DFT results

We ran ensemble Monte Carlo (on r2SCAN's valleys corrected by HSE06) on Cd5P2I4 [C222, orthorhombic] (bands: hse06, direction: fastest, kelvin: 300, field: 100, length: 50) and found that its maximum drift velocity of electrons is 1.03 10⁷ cm/s, its field at which electrons reach 90% of their maximum velocity is 30 kV/cm, its field at the electrons' peak velocity is 40 kV/cm, its fall of the electrons' velocity between the field of its maximum and twice that field is 28 %, its drift velocity of electrons at 100 kV/cm is 0.65 10⁷ cm/s and its mean energy of electrons at 100 kV/cm is 0.571 eV.
When Ag2HgSnSe4 [I-42m, tetragonal] is calculated with r2SCAN+rVV10, the energy of formation is -0.26 eV/atom.